Calculated properties

Q: What does AM05 give for a neutral Sc vacancy in Sc2MnSe4 in Fd-3m (28-atom cell, from the pure elements) (remark: doubtful: it includes the strain energy of another functional's geometry)?
A: The defect formation energy is 6.34 eV.

Task: estimate the PBEsol result for a v_O^× center (4-fold site) in strontium ruthenium niobium oxide (Sr2RuNbO6) in I4/m (periodic cell with 30 atoms).
Answer: N(E) within ~0.4 eV of EF 0.311 states/eV per atom, DOS spin polarization near EF -56.25 %, total magnetization of the cell 2.981 μ_B and maximum local spin moment 0.767 μ_B

Task: estimate the HSEsol result for Si3Ge5 in P-43m.
Answer: calculated largest gap near EF 0.815 eV and calculated HOMO-LUMO gap 0.815 eV

Task: estimate the LDA result for the (010) surface of ZrTi2N3 in Immm (4.4 Å film) (remark: doubtful: it includes the strain energy of another functional's geometry).
Answer: surface energy γ 1.81 J/m2

Task: estimate the HSE06@PBE result for SnGeSb4Te8 in C2/m (remark: doubtful: the step to a band edge, which was taken from another method's bands, may not hold here).
Answer: calculated smallest direct gap 0.288 eV

Task: estimate the PBE result for intermetallic RuFe(110) surface in Pm-3m (4.2 Å slab).
Answer: mean distance to the closest neighbouring atom 2.525 Å, slab thickness d between the centres of the outermost atoms 2.449 Å and shortest interatomic contact 2.525 Å

Task: estimate the PBE result for a sheet of BaPbSn2F8.
Answer: length of lattice vector a 4.382 Å, cell length b 7.736 Å and thickness d from the bottommost to the topmost atom 6.555 Å

Q: What does PBEsol give for a (100) slab of intermetallic FeCo2Ni2 (thickness: approx. 11 Å, indexing: ordered cell, substitution: Pt for outermost Co)?
A: The mean distance to the closest neighbouring atom is 2.430 Å, the thickness d from the bottommost to the topmost atom is 10.14 Å and the distance from a substituted site to the nearest host atom in the film is 2.488 Å.